reaction Ir(MeCp)(cod)* → Ir(cod)* + (MeCp)* on Ir(211) precovered with 7.7 O per nm², 1.82 nm² cell, cod: 1,5-cyclooctadiene by rev-vdW-DF2 → Ir-C distance in the transition state (breaking bond) 2.38 Å, magnitude of the transition state's imaginary frequency (rigid slab) 62 cm-1, net Bader charge on the adsorbate in the transition state 0.51 e, zero-point correction to the forward barrier 0.00 eV
reaction CoCp(CO)2* → Co(CO)2* + (Cp)* on Si-terminated CoSi2(111) precovered with 8.1 H per nm², simulation cell of 1.49 nm² in the surface plane by rev-vdW-DF2 (remark: this method missed its lab check on clean surfaces' barriers; the layer has a lower arrangement that the search missed; DFT didn't follow the whole path; it binds differently on the clean surface; the clean surface's value is doubtful) → energy of the transition state less that on the clean surface, both relative to the gas -0.05 eV
elementary step Al(N(CH₃)₂)3Cl(ads) → Al(N(CH₃)₂)3(ads) + Cl(ads) on η2-CuAl(001) with Al/Cu termination, axes ordered b < c < a by harmonic transition-state theory on RPBE//rev-vdW-DF2 → log10 of the forward rate constant in s⁻¹ (200 °C) 5.8, log10 of the forward rate constant in s⁻¹ (300 °C) 7.3, log10 of the forward rate constant in s⁻¹ (400 °C) 8.3, log10 of the backward rate constant in s⁻¹ (300 °C, per site at unit coverages) 2.0
bare, unpassivated amorphous InGaZnO₄, In atom (bonded to O of the surface) of adsorbed InCp (with a ligand detached from its metal), surface coverage 0.86 nm⁻² by r²SCAN on r²SCAN+rVV10 geometries (remark: one small patch, and a learned potential made the glass; partly dissociated, with a bond stretched by over 18%) → Bader charge of In (ground state) 0.81 e, Bader charge of In (with the core hole, counting its charge) 1.44 e, adsorbate's gain of Bader electrons with the core hole (which overstates the charge transfer) 0.31